4H-carborundum (P6$_{3}$mc, No. 186), nearest-neighbor N$_{C}$–V$_{Si}$ pair, 4H polytype, charge 0, spin 3/2, on the hexagonal site of C and the quasi-cubic site of Si, about Cs symmetry, nucleus: C with 4 Si at 1.87 to 1.90 Å, 2.9 Å from the atom with the most spin, mean of 2 alike by DD-PBE0 on HSE06 geometries (remark: a state with opposed spins is lower; not HSE06's ground state) => isotropic ¹³C hyperfine coupling a 6.27 MHz, axial ¹³C hyperfine coupling b (A∥ = a + 2b) 1.94 MHz, net spin on the atom (in its Voronoi cell) 0.051 electrons